Simulation summary

The (110) facet of InAlGaAs3 in C222_1 (film 11.0 angstroms in thickness) was studied in HSE06@PBE, where its electron affinity equals 4.07 eV.
The (010) facet of ordered Mg0.5Zn0.5O in C2/m (film 6.0 angstroms in thickness) was studied in DFT-PBEsol, where its electron affinity equals 3.88 eV.
The (010) surface of InI in Cmcm (6.2 Å film) was studied in HSE06@PBE, where its electron affinity equals 2.46 eV.
The (001) facet of BaAgO2 in Cmcm (film 4.4 angstroms in thickness) was studied in DFT-PBE, where its electron affinity equals 4.05 eV.
A sheet of Ga6Te3SeS2 was studied in DFT-PBE (remark: doubtful), where its electron affinity equals 4.51 eV.
The (11-20) facet of magnesium germanium nitride in P3m1 (film 9.6 angstroms in thickness) was studied in hybrid DFT (HSE06), where its electron affinity equals 3.64 eV.
Within DFT (LDA), a sheet of ordered SnTe0.25S0.25Se0.5 is found to have an electron affinity of 3.75 eV.
Within DFT (LDA), the (110) facet of dipotassium triselenide in Cmc2_1 (film 12.0 angstroms in thickness) is found to have an electron affinity of 3.55 eV.